RPBE//rev-vdW-DF2 gives the (101) surface of Ni2Si in Pnma (outer planes as cut: Ni/Ni/Ni/Si at depths of 0.0/0.3/0.4/0.7 Å, axes: 5.0 × 3.7 × 7.0 Å) (remark: not checked against measurements) a WF of 4.57 eV. Experimentally, Ni2Si (Pnma) has a work function of 4.9 eV.
transition-state theory on optB88-vdW//r2SCAN+rVV10 predicts that the reaction [C4H12NSi]* + Ru(dmbd)(CO)3 → [C4H12NSi]Ru(dmbd)(CO)2* + CO (Ru(dmbd)(CO)3 = tricarbonyl(2,3-dimethylbutadiene)ruthenium) at a full inhibitor layer of bis(dimethylamino)dimethylsilane (bound by SiMe2(NMe2)2 + H* → SiC4H12N* + C2H7N; 2.1 per nm²), less one molecule per cell, on amorphous SiO₂ surface bearing 4.1 OH groups per nm² (1.45 nm² slab cell, gas phase at 10 Pa) (remark: not checked against measurements; a higher saddle may lie on the way; an unconfirmed saddle; one patch of a glass that a learned potential made; the reference layer relaxed to a lower form; the slab has a lower form; with estimated vibrations) has a log10(net TOF / s⁻¹) at 150 °C, without competing reactions of -17.0, a log10(net TOF / s⁻¹) at 250 °C, without competing reactions of -14.4 and a log10(net TOF / s⁻¹) at 350 °C, without competing reactions of -12.7.
HISS predicts that substitutional N at the O site in a-InGaZnO with In:Ga:Zn = 5:1:6 (O site originally coordinated by four Zn atoms at 1.91, 1.93, 1.94 and 1.98 Å) (remark: a learned potential made the glass; not checked against measurements, and a related check on crystals missed; a single hole may be bound too weakly; one site in one model) has a donor level (+1/0) below E_c of 1.67 eV, an acceptor level (0/-1) below E_c of 1.24 eV, a donor level (+1/0) above E_v of 1.36 eV and an acceptor level (0/-1) above E_v of 1.80 eV.
r2SCAN predicts that an O atom (bonded to 2 Ga and 1 Zn; 2.70 Å from the defect) at interstitial H (charge -1; as H on metal; nearest metals Ga at 1.6 Å, Ga at 2.0 Å, Ga at 2.8 Å, Zn at 3.3 Å and In at 3.4 Å) in amorphous InGaZnO₄ with a low mass density of 4.75 g cm⁻³ (remark: not checked against measurements; a learned potential made the glass; usually not the lowest form at this charge; without the cell's charged background, about 0.2 eV higher per unit of positive charge; with the core hole its sign may differ) has an O 1s XPS binding energy shift (initial-state approximation) referenced to the mean of all O sites in the defect-free film of -0.27 eV and an O 1s binding energy shift in the initial-state approximation, relative to the same atom without the defect of -0.20 eV.
r2SCAN+rVV10 gives an N atom (in N2; bonded to N, and to Ti of the surface) of reacted N2O (split into N2 (on Ti) and O (on Ti)) on bare TiN(100) surface (surface concentration Γ = 0.86 nm⁻²) (remark: other products may be lower) a nitrogen–nitrogen bond length of 1.10 Å, a nitrogen–titanium bond distance to the surface of 2.21 Å and a z coordinate relative to the highest non-hydrogen atom of the slab without adsorbate of 2.1 Å.
ωB97M-V/SMD//B3LYP-D4 predicts that the second transition state in the aqueous cleavage of the Si-Si bond of Si(OH)-Si under the dimer of a nine-atom cage cut from Si(100) and capped with H (a cluster model of silicon) by water (3 further explicit waters, in pure water, direct path with no adduct; at this point: 2 H transfers) has an IAO partial charge of the central Si of 1.12 e and an IAO charge q(Si) of the leaving atom of -0.13 e.
r2SCAN+rVV10 with PBEsol's Born charges and ε∞ predicts that rutile TiO2 ((111) film at -3% biaxial strain, space group Cm, the ideal rutile cell's axes a ≤ b, single domain at 0 K and fixed strain) (remark: this method missed its lab check; functionals disagree on how polar it is; seems to include a switch that may be irreversible; the cell is polar, so this may be a frozen ferroelectric's response; undoped rutile TiO2 comes out much too soft) has an out-of-plane dielectric constant between fields of ±1 MV/cm of 306, a polarisation response to a 1 MV/cm field normal to the film, in the less polarisable sense of 16.37 μC/cm² and an energy-storage density W at 1 MV/cm normal to the film in the stiffer sense of 6.42 J/cm³.
HSE06 on r2SCAN geometries gives an In atom (bonded to 5 O; 3.13 Å from the defect) at interstitial H (charge +1; as a hydroxyl; nearest metals Ga at 2.3 Å, Ga at 2.5 Å, In at 2.7 Å, In at 3.1 Å and In at 3.3 Å) in amorphous indium-gallium oxide (2:1 In:Ga) (remark: such values missed their lab check, which had only other elements; a learned potential made the glass; includes a lasting rearrangement of the glass) a ¹¹⁵In NQCC (C_Q) of 142 MHz.
r2SCAN predicts that P substituting for O (P_{O}) in rutile stannic oxide has a shortest P–Sn bond length, q = 0 of 2.32 Å and a P displacement from the ideal lattice site, charge state 0 of 0.44 Å.
PBEsol gives NiSi (MnP-type), (110) twin boundary, Zn on Ni site (1 solute atom per 0.68 nm²) (remark: not checked against measurements; the fracture surfaces are metastable) a Rice-Wang strengthening energy per solute atom (positive = strengthening, negative = embrittling), solute in its most stable site on either fracture surface of -1.39 eV.
r2SCAN molecular dynamics gives the recoil ejection of O from the surface of bare monoclinic ZrO2(-111) (kick along the outward normal to the O atom, which has 3 O-Zr bonds to the surface and lies 0.45 Å below the highest atom, 1.33 nm² cell at 0 K, one trajectory after a recoil of 10.53 eV) a maximum restoring force F_max on O of 5.44 eV/Å, an upward shift of the oxygen atom where the force is largest of 1.07 Å, an outgoing angle θ_out measured from the normal as the O gets clear of the surface of 16 deg, a lateral KE of the ejected O as it comes clear of 0.07 eV, a slab KE as O clears the surface of 0.35 eV and a largest slab-atom displacement at the moment the ejected O comes clear of 0.28 Å.
optB88-vdW//rev-vdW-DF2 predicts that the CH₃NH₂ adsorbate on Ru(0001) (remark: the same calculation in rev-vdW-DF2 missed its lab check) has a binding energy to the surface (negative if bound) of -1.38 eV and a formation energy taking CH₄(g), NH₃(g) and H₂(g) as reference states of -0.35 eV.
PBE0-D3(BJ) on r2SCAN+rVV10 geometries predicts that the reaction Si-O + H2O → Si-OH + H-O of one molecule with one Si-O bond in porous organosilica glass (SiCOH) with Me/Si = 2/3 (simulation cell: Si₂₇C₁₈O₄₅H₅₄) (breaking one 1.61 Å bond, chosen for its low saddle-point energy, between an attacked Si with 4 O ligands and a leaving O linking 2 Si at an angle of 133°) (remark: the same calculation in r2SCAN+rVV10 missed its lab check on reaction energies; the glass is a bond-switching model) has a ΔE_rxn (vs. free molecule + empty glass, negative = favourable) of -0.16 eV.
ωB97X-D3(BJ) gives gaseous SiMe2(NHtBu)⁻ (singlet, anion of: (tert-butylamido)dimethylsilicon) a shortest Si–C bond length (central atom to ligand) of 1.940 Å, a longest Si–C distance from the central atom to a ligand of 1.956 Å, an interatomic distance d(Si-N) of 1.830 Å, an angle between two Si–C bonds of 96 deg, a smallest angle between Si–C and Si–N bonds at the same Si atom of 96 deg and a largest C–Si–N bond angle of 100 deg.
r2SCAN ΔSCF on r2SCAN+rVV10 geometries gives an S atom (in C4H9S; bonded to C, and to 3 Mo of the surface) of reacted BuSH (split into C4H9S (on Mo) and H (on Mo)) on clean (110) surface of molybdenum (surface concentration Γ = 0.89 nm⁻²) (remark: its lab check passed, but had no case like this; other products may be lower) an E_B(S 2p3/2) (E_F = 0, calibrated to one experimental line) of 162.71 eV.
a mean-field microkinetic model on RPBE//rev-vdW-DF2 (worse than guessing on published processes) predicts that two-step (AB) thermal ALD of Ir on single-crystal Ir(211), A = Ir(CH₂CHCH₂)(CO)₃, B = NH₃ (doses: 10 Pa for 2 s then 100 Pa for 10 s, with 5 s purges) (remark: this model missed its lab check; every site acts as a step edge in the model; the precursor already loosens a ligand as it lands; the model has no sink for the precursor's carbon, so any that stays limits growth; no sign that the precursor is stable; near this end, growth that counts as self-limited may still rise with the dose) has an upper temperature limit of the ALD window (scanned from 50 to 400 °C) of 400 °C.
transition-state theory on r2SCAN+rVV10 gives the reaction N-H* + Hf(NMe2)4 → N-Hf(NMe2)3* + HNMe2 (Hf(NMe2)4 = tetrakis(dimethylamido)hafnium) at a full inhibitor layer of 2,2,6,6-tetramethyl-3,5-heptanedione (enol) (bound by Hthd + NH2* → C11H19O2* + NH3; 1.7 per nm²) on a-Si₃N₄ surface bearing 4.3 NH₂ groups and 4.3 NH groups per nm² (1.16 nm² slab cell, gas phase at 10 Pa) (remark: not checked against measurements; from a constrained structure, not a true saddle; its edge-sharing tetrahedra may be unusually reactive; one patch of a glass that a learned potential made; the slab has a lower form; with estimated vibrations) an Arrhenius activation energy E_a with the adsorbed state as initial state, T = 250 °C of 6.08 eV, a log10 of the attempt frequency for reaction from the adsorbed state in s⁻¹ at 250 °C of 8.6, a lg(k/s⁻¹) for the reaction starting from the adsorbed state, 250 °C of -50.0 and a log10 of the reaction probability at 250 °C of -63.5.
rev-vdW-DF2 gives the band of the scissor of GeH2 bonded to two Si (one mode per cell) at the reacting site before the step Cl* + H* → HCl(g) (with one atom from each of two neighbouring top atoms that aren't dimerised (GeH-Cl and GeH-H); each site atom also has an outer H) on otherwise H-passivated Si(001)-(2×1) surface (supercell cross-section 2.4 nm²) a ν̃_harm of 807 cm-1.
r2SCAN+rVV10 predicts that the reaction SiH2CH3* → SiH(CH3)* + H* (decomposition of an adsorbed fragment; the group's H moves to a surface Ge atom that is three or more bonds from its site, and its Si atom bonds to a surface Ge atom that is two bonds from its site) at the two atoms of one dimer (Ge-SiH2CH3 and Ge-H) on otherwise clean Si(001)-2×1, with its top layer of Ge (2.36 nm² cell) (remark: not checked against measurements; a state with two lone dangling bonds may have a lower, spin-polarized form) has a reaction energy (ΔE_rxn) of 0.06 eV.
r2SCAN+rVV10 gives the reaction Si-O + H2O → Si-OH + H-O of one molecule with one Si-O bond in Si₂N₂O (amorphous) (single site chosen for a low-energy transition state: bond length 1.63 Å, Si under attack with 3 O and 1 N neighbors, departing O with 2 Si neighbors and a bond angle of 120°) (remark: this method missed its lab check on reaction energies; a learned potential made the glass; the attacked bond doesn't fully break) a reaction free energy ΔG (T = 25 °C, p = 1 bar for each gas) of -0.19 eV, a reaction free energy ΔG (T = 400 °C, p = 1 bar for each gas) of 0.44 eV and a reaction free energy ΔG (T = 900 °C, p = 1 bar for each gas) of 1.24 eV.
r2SCAN+rVV10 gives monoclinic (P21/c) HfO2 with Er on 6.25% of the cation sites and compensating vacancies on 1.56% of the O sites (stress-free, one quasi-random Hf30Er2O63 cell) (remark: not checked against measurements) a Hill-averaged bulk modulus of 198 GPa and a shear modulus (Voigt–Reuss–Hill average) of 98 GPa.
PBE0-D3(BJ) on r2SCAN+rVV10 geometries gives the reaction Si-O + HCl → Si-Cl + H-O of one molecule with one Si-O bond in organosilicate glass (SiCOH) with CH2 as a quarter of its bridges (modelled as Si32C16O48H32) (at one 1.63 Å bond picked for a low transition state, with the attacked Si bonded to 2 O and 2 C, and the leaving O to 2 Si at an angle of 134° to the bond) (remark: not checked against measurements; the glass is a bond-switching model) an E(pre-reaction complex) − E(empty glass) − E(free molecule) of -0.46 eV.
scalar-relativistic PBE0 predicts that an isolated pair of neutral He and Al atoms (lowest electronic state found, relative to the separate atoms) (remark: not checked against measurements) has a pair interaction energy at an interatomic distance of 0.6 Å of 66.24 eV, a pair interaction energy at an interatomic distance of 0.7 Å of 40.77 eV, a pair interaction energy at an interatomic distance of 0.8 Å of 25.28 eV, a pair interaction energy at an interatomic distance of 0.9 Å of 15.89 eV, a pair interaction energy at an interatomic distance of 1 Å of 10.17 eV and a pair interaction energy at an interatomic distance of 1.1 Å of 6.663 eV.
PBE0-D3(BJ)//ωB97X-D3(BJ) predicts that e + Co(O₂CH)₂ → O₂CH + Co(O₂CH)+ + 2e (dissociative ionization, gas phase) (remark: not checked against measurements) has a 0 K thermochemical threshold energy of 12.26 eV.